| Crystal | Case | Method | Fe–N(ring) distance [Å] | Shortest Fe–O(water) distance [Å] | Length of the longest iron–water bond [Å] |
|---|---|---|---|---|---|
| aqueous-phase [Fe(C5H5N)(H2O)5]3+ | octahedral, sextet, ligand bound by 1 ring N; ligand, in any protonation state: pyridine | B3LYP-D4/C-PCM with no outer waters | 2.079 | 2.044 | 2.077 |